HISS predicts that defect complex of C_O and H near the interface of amorphous Al2O3 on amorphous InGa3Zn2O8 (d_int = 1.0 Å (in a-InGa3Zn2O8, from interface #1)) (remark: one site in one model; a metastable level in HSE06; the glass itself may hold the carrier; the passivant doesn't stay bonded at the defect; a nearby site is lower; a lower state of another sort isn't counted; includes a wider rearrangement of the stack; an unsure charge correction; the same calculation in HSE06 missed its lab check) has an ε(+4/+3) − E_VBM, a-InGa3Zn2O8 of 3.02 eV.
TASK predicts that oxygen vacancy near the a-HfO2/a-InGa3Zn2O8 interface (d_int = 2.0 Å (in a-HfO2, from interface #1)) (remark: one site in one model; one charge is only metastable; includes a wider rearrangement of the stack; a lower structure may be missing; the same calculation in HSE06 missed its lab check) has an ε(+2/+1) − E_VBM, a-InGa3Zn2O8 of 5.76 eV and an ε(+2/0) − E_VBM, a-InGa3Zn2O8 of 4.57 eV.